crystal, symmetry, functional, DOS within ~0.4 eV of EF [states/eV per atom]
ZrTi3B2, P-1, r2SCAN+D3(BJ)-ATM, 0.681